RPBE//r2SCAN+rVV10 predicts that a neutral Bi atom on Ge's site in Cl-covered Ge(001)-2×1 (1.28 nm² cell) (remark: r2SCAN+rVV10 missed its lab check) has a segregation energy from the ninth atomic layer to the top atomic layer, with that site's Cl gone to the gas as ½ Cl2 (negative if favourable) of -0.58 eV.